DFT results

CsSbF6 (space group R-3, No. 148) by r2SCAN+rVV10 -> net magnetic moment μ 0.0 μB per atom
Ti5TaCo4 (space group P4/mmm) by r²SCAN (remark: the magnetic order is undecided) -> net magnetic moment μ 0.3 μB per atom